zinc(II) oxide (ZnO), complex of a nitrogen-for-oxygen substitution and the oxygen vacancy, charge +2, spin 1/2, about Cs symmetry, nucleus: Zn with 1 N at 1.94 Å and 3 O at 1.98 Å, 1.94 Å from the atom with the most spin; PBEsol on HSE06 geometries; C_Q(⁶⁷Zn): -14.0 MHz; N↑ − N↓ in the atom's Voronoi cell: 0.019 electrons